Calculated properties

Formula & System & Functional & Remark & Binding energy (positive if bound) relative to interstitial H 7.0 Å into the 4H-SiC (Fermi level at mid-gap of 4H-SiC) [eV] & Binding energy (positive if bound) relative to interstitial H 7.0 Å into the 4H-SiC (Fermi level at the CBM of 4H-SiC) [eV] \\
\hline
N_C–H complex near the interface between SiO2 and the polar faces of 4H-SiC & 3.9 Å from the SiO2/4H-SiC(0001) Si-face interface (interface 1), on the 4H-SiC side & hybrid DFT (HSE06) & one site in one model; the passivant doesn't stay bonded at the defect; not checked against measurements & 0.51 & 0.96 \\